Simulation summary

Calculations on Pt_{Si}-Te_{Si} in diamond cubic elemental silicon in No. 227 (N↑ − N↓ equivalent to 0 μB at q = +2 and 1 μB at q = +1) with HSE06 hybrid DFT (remark: such barriers missed their lab check, and real ones can be far lower) yield an electron capture barrier from Marcus theory (initial charge state +2) of 1.03 eV, a height of the crossing point above the initial-state minimum in the configuration coordinate diagram, hole capture at q = +1 of 0.02 eV and a nonradiative hole capture barrier in the Marcus approximation, charge state +1 before capture of 0.02 eV.
With HSE06 hybrid DFT, we obtain for Mo on Al's site in wurtzite AlN in P63mc (net spin 2 μB at charge +1 and 1 μB at charge 0) (remark: the spin is unsure; such barriers missed their lab check, and real ones can be far lower) an electron capture barrier from Marcus theory (initial charge state +1) of 0.41 eV.